## monoclinic ZrO2 (P21/c), Cu on Zr's site, charge -2, spin 1/2, about C1 symmetry, nucleus: Zr with 7 O at 2.01 to 2.31 Å, 3.6 Å from the atom with the most spin
HSE06 results
remark: hardly checked against measurements for such a metal; the isotropic part is numerically unsure by about 3 MHz; the isotropic part lacks core polarization
⁹¹Zr principal hyperfine coupling constant of smallest magnitude: -4.52 MHz
⁹¹Zr principal hyperfine coupling constant of intermediate magnitude: -5.02 MHz
largest-magnitude principal value of the ⁹¹Zr hyperfine tensor: -6.74 MHz